First-principles data

At the r2SCAN+D3(BJ) level, Sn4SSe6Te (space group P3m1) (+4.5% uniaxial strain along [11-20], other dimensions held) shows a mean NN distance of 2.703 Å, a distance from sulfur to the closest atom in its first coordination shell of 2.600 Å and a distance from sulfur to the furthest atom in its first coordination sphere of 2.684 Å.

According to r²SCAN, CdGa4P4Se (space group R3m, no. 160) (in the unit cell of CdGa4As4Se) has a mean NN distance of 2.463 Å and an average distance from the P site to its 4 nearest neighbors of 2.463 Å.

According to r²SCAN, Ga2CO (space group R-3m, no. 166) (in the unit cell of Al2CO) has a mean NN distance of 1.951 Å and a mean radius of the first coordination shell around the gallium site of 2.021 Å.

At the r2SCAN+D3(BJ) level, Cd2Al2S2Se3 (space group P-3m1, no. 164) (in the unit cell of Mg2Al2S2Se3) shows a mean NN distance of 2.382 Å and an average distance from the Cd site to its 6 nearest neighbors of 2.693 Å.

According to r²SCAN, Au2HgSnS2Te2 (space group Fmm2, no. 42) (remark: doubtful) has a mean NN distance of 2.566 Å, an a of 8.519 Å and a lattice parameter c of 12.15 Å.

According to GGA-PBEsol, GdZn2Ge2 (space group I4/mmm, no. 139) (in the unit cell of GdCu2Ge2) has a mean NN distance of 2.532 Å and an average distance from the Zn site to its 4 nearest neighbors of 2.434 Å.

At the r²SCAN level, TlCoCrO6 (space group P312, no. 149) (in the unit cell of TlIrCrO6) (remark: doubtful: the cells may be in different spin or electronic states, so their differences needn't come from the stated change) shows a mean NN distance of 1.924 Å.

At the r²SCAN level, Ru3Rh (space group Pmm2, no. 25) (in the unit cell of Ru3Co) shows a mean NN distance of 2.592 Å and an average distance from the Rh site to its 12 nearest neighbors of 2.633 Å.

According to r²SCAN, TlTe (space group I4/mcm) (on the lattice of TlSe) has a mean NN distance of 3.017 Å and an average distance from the Te site to its 2 nearest neighbors of 2.877 Å.

According to GGA-PBEsol, RbAgBr3 (space group I4/m) (+3% uniaxial strain along [100], other dimensions held) has a mean NN distance of 2.806 Å, a distance from rubidium to the closest atom in its first coordination shell of 3.673 Å and a distance from rubidium to the furthest atom in its first coordination sphere of 3.911 Å.

At the rev-vdW-DF2 level, MnI3 (space group P63/mcm, no. 193) (UUDD spin arrangement) shows a mean NN distance of 2.760 Å.

At the r2SCAN+D3(BJ) level, Zr2TiS2Se4 (space group P3m1, no. 156) (+2% (0001) biaxial strain, out-of-plane dimension fixed) shows a mean NN distance of 2.619 Å, a distance from sulfur to the closest atom in its first coordination shell of 2.580 Å and a distance from sulfur to the furthest atom in its first coordination sphere of 2.581 Å.

According to GGA-PBEsol, Gd2Mn2O7 (space group C2/m, no. 12) (in the unit cell of Gd2Ti2O7) has a mean NN distance of 1.871 Å and an average distance from the Mn site to its 4 nearest neighbors of 1.782 Å.

According to HSE, Nb2MoO8 (space group Cmm2, no. 35) ([010] axis strained uniaxially by -2.4%) (remark: doubtful: two programs disagree under PBEsol) has a mean NN distance of 1.820 Å, a distance from niobium to the closest atom in its first coordination shell of 1.766 Å and a distance from niobium to the furthest atom in its first coordination sphere of 2.213 Å.

At the r²SCAN level, VMnFe4 (space group F-43m, no. 216) (in the unit cell of VMoFe4) (remark: doubtful) shows a mean NN distance of 2.505 Å and an average distance from the Mn site to its 16 nearest neighbors of 2.814 Å.

At the GGA-PBEsol level, GdPd2P2 (space group I4/mmm, no. 139) (in the unit cell of GdNi2P2) shows a mean NN distance of 2.332 Å and an average distance from the Pd site to its 4 nearest neighbors of 2.325 Å.

According to GGA-PBEsol, Pd2CrTe4 (space group C2/m, no. 12) (90-degree spiral spin configuration) has a mean NN distance of 2.677 Å.

At the r²SCAN level, ZrCu2Ni2In (space group P-4m2) (on the lattice of YCu2Ni2In) shows a mean NN distance of 2.623 Å and an average distance from the Zr site to its 16 nearest neighbors of 2.972 Å.

According to r²SCAN, Rb2I3BrF2 (space group I4mm, no. 107) (in the unit cell of Cs2I3BrF2) has a mean NN distance of 2.613 Å and an average distance from the Rb site to its 4 nearest neighbors of 3.111 Å.

According to r²SCAN, Ta6FeP2 (space group P-62m, no. 189) ([1-100], [11-20] shear strain component = +1.12%) has a mean NN distance of 2.555 Å, a distance from iron to the closest atom in its first coordination shell of 2.430 Å and a distance from iron to the furthest atom in its first coordination sphere of 2.441 Å.

According to GGA-PBEsol, MoCo4Pt (space group F-43m, no. 216) (+3% (001) biaxial strain, out-of-plane dimension fixed) (remark: doubtful) has a mean NN distance of 2.467 Å, a distance from molybdenum to the closest atom in its first coordination shell of 2.716 Å and a distance from molybdenum to the furthest atom in its first coordination sphere of 2.882 Å.

According to r²SCAN, WV3O8 (space group Cmmm, no. 65) (+2% (001) biaxial strain, out-of-plane dimension fixed) has a mean NN distance of 1.941 Å, a distance from tungsten to the closest atom in its first coordination shell of 1.937 Å and a distance from tungsten to the furthest atom in its first coordination sphere of 1.963 Å.

According to r²SCAN, VNbWRu3 (space group P4mm, no. 99) (in the unit cell of TaNbWRu3) has a mean NN distance of 2.647 Å and an average distance from the V site to its 12 nearest neighbors of 2.715 Å.

At the r²SCAN level, Sc4O (space group Cmce, no. 64) ([001], [010] shear strain component = +3.6%) shows a mean NN distance of 2.233 Å, a distance from scandium to the closest atom in its first coordination shell of 2.213 Å and a distance from scandium to the furthest atom in its first coordination sphere of 2.268 Å.

According to GGA-PBEsol, CuCoRhF6 (space group P312, no. 149) (collinear up-up-down state) has a mean NN distance of 2.034 Å.

According to GGA-PBEsol, AlB4Sb3As2 (space group R3m, no. 160) (uniaxial [11-20] strain of +2.25%, laterally clamped) has a mean NN distance of 2.215 Å, a distance from arsenic to the closest atom in its first coordination shell of 2.071 Å and a distance from arsenic to the furthest atom in its first coordination sphere of 2.204 Å.

According to HSE, Cd3Pb3Se2Te4 (space group Cm) (on the lattice of Cd3Hg3Se2Te4) has a mean NN distance of 2.847 Å and an average distance from the Pb site to its 4 nearest neighbors of 3.172 Å.

According to rev-vdW-DF2, Sc2AlInS6 (space group Cm, no. 8) (in the unit cell of Sc2AlInSe6) has a mean NN distance of 2.500 Å and a mean radius of the first coordination shell around the sulfur site of 2.648 Å.

According to r²SCAN, MoRu2Al6 (space group Fmmm, no. 69) (+1% (001) biaxial strain, out-of-plane dimension fixed) has a mean NN distance of 2.589 Å, a distance from molybdenum to the closest atom in its first coordination shell of 2.642 Å and a distance from molybdenum to the furthest atom in its first coordination sphere of 3.207 Å.

According to r²SCAN, chalcopyrite AgGaS2 (space group I-42d) (+3.6% biaxial strain in the (100) plane, other dimensions held) has a mean NN distance of 2.402 Å, a distance from sulfur to the closest atom in its first coordination shell of 2.327 Å and a distance from sulfur to the furthest atom in its first coordination sphere of 2.629 Å.

According to HSE, FrRb2VTe4 (space group I-42m) (on the lattice of FrRb2TaTe4) has a mean NN distance of 2.952 Å and an average distance from the V site to its 4 nearest neighbors of 2.494 Å.

According to r²SCAN, Ti4PbC2Se (space group P-6m2) (on the lattice of Zr4PbC2Se) has a mean NN distance of 2.456 Å and an average distance from the Ti site to its 3 nearest neighbors of 2.252 Å.